Simulation summary

the reaction CH3OH* → CH3* + OH* on Ru(0001) precovered with 2.0 CH2CHCHCH2 per nm², 1.02 nm² cell by rev-vdW-DF2 (remark: this method missed its lab check on clean surfaces' barriers; a structure isn't fully relaxed; a lower path, on which other bonds change too, may exist; it binds differently on the clean surface) → ΔΔE_TS (covered − clean, each vs. gas phase) -0.12 eV
the reaction HCOOH* → HCO* + OH* on Rh(111) precovered with 1.9 (Cp) per nm², 1.57 nm² cell by rev-vdW-DF2 (remark: this method missed its lab check on clean surfaces' barriers; the clean surface's cell may differ in width) → ΔΔE_TS (covered − clean, each vs. gas phase) -0.13 eV
the reaction Mo(CH2CHCH2)Cp(CO)2* + O* → Mo(cyclo[CCHCHCHCH])(CH2CHCH2)(CO)2* + OH* on Mo(110) precovered with 9.1 O per nm², 1.75 nm² cell by optB88-vdW//rev-vdW-DF2 (remark: the same calculation in rev-vdW-DF2 missed its lab check on clean surfaces' barriers; the clean surface's cell may differ in width) → ΔΔE_TS (covered − clean, each vs. gas phase) 2.59 eV